Computed values

crystal & system & theory & remark & initial-state Al 2p binding-energy shift from the perfect crystal (one atom 0.0 Å from the defect's centre) [eV] & initial-state Al 2p binding-energy shift from the perfect crystal (mean over 2 atoms 2.4 Å from the defect's centre, the lower in value of 2 sorts there) [eV] & initial-state Al 2p binding-energy shift from the perfect crystal (one atom 2.4 Å from the defect's centre, the higher in value of 2 sorts there) [eV] & initial-state Al 2p binding-energy shift from the perfect crystal (mean over 2 atoms 2.5 Å from the defect's centre) [eV] & initial-state Al 2p binding-energy shift from the perfect crystal (one atom 2.7 Å from the defect's centre) [eV] & initial-state Al 2p binding-energy shift from the perfect crystal (mean over 2 atoms 3.6 Å from the defect's centre) [eV] \\
\hline
AlN & Al$_\text{i}$ center, charge state +3 & DFT (r2SCAN) & such values missed their lab check, which had only other elements & 3.15 & 1.98 & 2.14 & 1.48 & 1.62 & 1.45 \\